Li2 Pa1 Se4 Sn1 (P2/m) by DFT (r2SCAN) → nearest neighbours (Pa–Se) 2.83 Å, nearest neighbours (Li–Se) 2.85 Å, nearest neighbours (Sn–Se) 2.98 Å
Cs3 S7 U2 (C2/m) by r2SCAN+rVV10 → nearest neighbours (U–S) 2.43 Å, nearest neighbours (Cs–S) 3.60 Å
Rb3K2UO6 (C2/m) by DFT (r2SCAN) → nearest neighbours (U–O) 2.07 Å, nearest neighbours (K–O) 2.75 Å, nearest neighbours (Rb–O) 2.77 Å
Na4 Pu3 S8 U1 (R-3m) by DFT (r2SCAN) → nearest neighbours (U–S) 2.80 Å, nearest neighbours (Pu–S) 2.81 Å, nearest neighbours (Na–S) 2.95 Å